Within HSE, trigonal Nb6SnS8 (P-3, trigonal) is found to have a density of states N(E) averaged over approximately E_F ± 0.4 eV of 0.188 states/eV per atom.
The (001) face of monoclinic lanthanum titanium trioxide (LaTiO3) (C2/m, monoclinic) (5.8 Å slab) was studied in PBEsol+DMFT, where its maximum long-time d-shell magnetic moment in the paramagnetic phase equals 0.071 μ_B and its maximum equal-time d-shell moment equals 1.264 μ_B.
CsBH4 (F-43m) was studied in GW (G₀W₀@r2SCAN), where its theoretical band-gap energy equals 8.78 eV.
The (11-20) face of trigonal Ni7Cu2 (P-31m, trigonal) (4.3 Å slab) was studied in r²SCAN, where its surface formation energy equals 2.33 J/m^2.
A (10-10) film of TaAu5 (t_film ≈ 13 Å, surface ∥ parent {11-20}_hex, Hg replacing the outermost Au) was studied in GGA-PBEsol, where its density of states N(E) averaged over approximately E_F ± 0.2 eV equals 0.553 states/eV per atom.
Within HSE, tetragonal LiBrF4 (I-4, tetragonal) is found to have a theoretical widest band gap in the vicinity of the Fermi level of 5.190 eV and a theoretical occupied-unoccupied gap of 5.190 eV.
Within BEEF-vdW, the (010) face of monoclinic Ru2CoNiGe4 (Cm, monoclinic) (9.3 Å slab) (remark: doubtful: it includes the strain energy of another functional's geometry) is found to have a surface formation energy of 1.48 J/m^2.
Within EV93, the neutral Zr vacancy (Vac_Zr) in trigonal Hf3Zr3VBi2 (P31m, trigonal) (27-atom host supercell) (remark: doubtful: the average over energy may be far from the value at the Fermi level itself, and can even change the other way) is found to have a density of states N(E) averaged over approximately E_F ± 0.4 eV of 0.824 states/eV per atom.
Ge on the Be site (GeBe) in β-beryllia (site fraction 1/16) was studied in SOGGA11, where its ΔE_sub equals 6.99 eV.
Within r2SCAN+rVV10, a sheet of SnPS3 (R-3) (1 layer) is found to have a cleavage energy E_cl of 0.23 J/m^2.
Within HISS, Bi on the Se site (BiSe) in a sheet of ordered GaSe0.5S0.5 (site fraction 1/8) (remark: doubtful) is found to have a CBM depth below vacuum of 5.43 eV.
Ag substituting for Au (12-fold site) in Sr2Pd5Au5 (Pmmm) (1 in 10) was studied in HSE, where its ΔE_sub equals 0.28 eV.